{"formula": "Cd2OTe", "sg": "I-42d", "case": "(110) surface, 8.2 Å film", "xc": "DFT (PBEsol)", "ionization potential [eV]": 5.3}
{"formula": "TiS2I2", "case": "Hf(Ti) in a sheet, substitution level 1/8", "xc": "DFT (PBEsol)", "ionization potential [eV]": 5.8}
{"formula": "Sr2TiO3F2", "sg": "P4/nmm", "case": "(100) face, 5.6 Å thick layer", "xc": "r2SCAN meta-GGA", "ionization potential [eV]": 5.6}
{"formula": "Rb2LiIrH6", "sg": "P-3m1", "case": "(11-20) face, 8.9 Å thick layer", "xc": "DFT (PBEsol)", "ionization potential [eV]": 4.2}
{"formula": "Ag2SnSe3", "sg": "Cmc21", "case": "(010) surface, 11.0 Å film", "xc": "HSEsol", "ionization potential [eV]": 6.0}
{"formula": "MgGeO3", "case": "(110) film, thickness ~8 Å, S replacing the outermost O atoms", "xc": "PBEsol+D3", "ionization potential [eV]": 5.9}
{"formula": "ordered Ba0.5Sr0.5Te", "sg": "P4/mmm", "case": "(110) face, 10.2 Å thick layer", "xc": "DFT-LDA", "ionization potential [eV]": 4.6}
{"formula": "gamma-MnO2", "sg": "C2/m", "case": "(001) face, 19.6 Å thick layer", "xc": "DFT (PBEsol)", "remark": "not the ground state", "ionization potential [eV]": 6.7}